Calculated properties

B2 AlRh (space group Pm-3m) | r2SCAN | crystallographic density Dx: 8.17 g/cm3 | decomposition energy ΔEd (compound minus competing phases): -177 meV/atom | cohesive energy: 5.68 eV/atom | electronic density of states at the Fermi level N(EF): 0.217 per eV per atom [experiment: density 8.1 g/cm³ (X-ray)]
Tm2Au2Sn (space group P42/mnm) | r2SCAN | crystallographic density Dx: 12.69 g/cm3 | decomposition energy ΔEd (compound minus competing phases): 37 meV/atom | electronic density of states at the Fermi level N(EF): 0.27 per eV per atom